Simulation summary

Task: estimate the PET-OMat-S+D3(BJ) (machine-learned potential) result for CdIn2GeAs4 in I-42m, no. 121.
Answer: C44 34.39 GPa, Poisson's ratio (Voigt–Reuss–Hill average) 0.302, vL (polycrystal) 4.015 km/s, aggregate shear-wave velocity VS 2.138 km/s and Debye temperature from elastic constants 237.2 K

Q: What does MACE-MPA-0+D3(BJ) (machine-learned potential) give for the cadmium magnesium selenide Cd2Mg5Se7 in R3m, no. 160?
A: The C44 is 13.30 GPa, the Poisson's ratio (Voigt–Reuss–Hill average) is 0.357, the vL (polycrystal) is 4.193 km/s, the aggregate shear-wave velocity VS is 1.978 km/s and the Debye temperature from elastic constants is 221.2 K.

Task: estimate the PET-OMAD-S (machine-learned potential) result for Pb2Cd2S3Se in R-3m, no. 166.
Answer: C44 35.26 GPa, Poisson's ratio (Voigt–Reuss–Hill average) 0.315, vL (polycrystal) 3.674 km/s, aggregate shear-wave velocity VS 1.909 km/s and Debye temperature from elastic constants 222.9 K

Q: What does PET-MAD-S 1.6 (machine-learned potential) give for the hafnium thorium fluoride HfThF8 in I-4m2, no. 119?
A: The C44 is 22.76 GPa, the Poisson's ratio (Voigt–Reuss–Hill average) is 0.355, the vL (polycrystal) is 3.806 km/s, the aggregate shear-wave velocity VS is 1.803 km/s and the Debye temperature from elastic constants is 252.8 K.

Task: estimate the MACE-MPA-0 (machine-learned potential) result for AuCu5Ga2 intermetallic in I4/mmm, no. 139.
Answer: C44 60.80 GPa, Poisson's ratio (Voigt–Reuss–Hill average) 0.360, vL (polycrystal) 4.251 km/s, aggregate shear-wave velocity VS 1.987 km/s and Debye temperature from elastic constants 279.2 K

Task: estimate the PET-OMAD-S (machine-learned potential) result for CuAl4 in I4/mmm.
Answer: C44 31.22 GPa, Poisson's ratio (Voigt–Reuss–Hill average) 0.316, vL (polycrystal) 5.845 km/s, aggregate shear-wave velocity VS 3.032 km/s and Debye temperature from elastic constants 410.6 K

Q: What does DFT-PBEsol give for MgYScHfO6 in R3, no. 146?
A: The C44 is 73.31 GPa, the highest Γ-point phonon frequency of the simulation cell is 660.5 cm^-1, the ΔH_mix relative to MgY2HfO6 (R3) and MgSc2HfO6 (R3) is 15.54 meV atom⁻¹, the Poisson's ratio (Voigt–Reuss–Hill average) is 0.295, the vL (polycrystal) is 6.452 km/s and the aggregate shear-wave velocity VS is 3.481 km/s.

Q: What does PET-MAD-S 1.6 (machine-learned potential) give for Sc3ZrSb2 in P-4m2?
A: The C44 is 37.31 GPa, the Poisson's ratio (Voigt–Reuss–Hill average) is 0.284, the vL (polycrystal) is 4.702 km/s, the aggregate shear-wave velocity VS is 2.581 km/s and the Debye temperature from elastic constants is 299.6 K.

Q: What does MACE-MPA-0 (machine-learned potential) give for the magnesium cadmium palladium silicide MgCdPd3Si in R3m, no. 160?
A: The C44 is 36.79 GPa, the Poisson's ratio (Voigt–Reuss–Hill average) is 0.324, the vL (polycrystal) is 4.682 km/s, the aggregate shear-wave velocity VS is 2.387 km/s and the Debye temperature from elastic constants is 312.7 K.

Q: What does PET-MAD-S 1.6 (machine-learned potential) give for In7AsSb6 in R3m, no. 160?
A: The C44 is 18.95 GPa, the Poisson's ratio (Voigt–Reuss–Hill average) is 0.295, the Vickers hardness predicted by an empirical model is 3.239 GPa, the vL (polycrystal) is 3.627 km/s, the aggregate shear-wave velocity VS is 1.954 km/s and the Debye temperature from elastic constants is 200.5 K.

Q: What does MACE-MPA-0 (machine-learned potential) give for Hf3TiPd2 intermetallic in P4mm, no. 99?
A: The C44 is 69.91 GPa, the Poisson's ratio (Voigt–Reuss–Hill average) is 0.339, the vL (polycrystal) is 4.211 km/s, the aggregate shear-wave velocity VS is 2.080 km/s and the Debye temperature from elastic constants is 262.0 K.

Q: What does GFN1-xTB (tight binding) give for Al4NP2As in P-4m2, no. 115?
A: The C44 is 39.28 GPa, the Poisson's ratio (Voigt–Reuss–Hill average) is 0.305, the Vickers hardness predicted by an empirical model is 4.960 GPa, the vL (polycrystal) is 6.437 km/s, the aggregate shear-wave velocity VS is 3.408 km/s and the Debye temperature from elastic constants is 425.0 K.